Computed values

Formula	Symmetry	System	Theory	Remark	Result
monoclinic hafnium oxide	-	complex of calcium incorporated on the hafnium sublattice and lutetium incorporated on the hafnium sublattice	HSE06	-	metastable (2−/3−) defect level above the top of the valence band 1.22 eV; metastable (2−/3−) defect level below the bottom of the conduction band 4.47 eV
4H-SiC	P63mc	S on C's site next to interstitial O	r²SCAN	S_C–O_i(+2) is lower with its parts further apart	metastable (2+/+) defect level above the top of the valence band 1.71 eV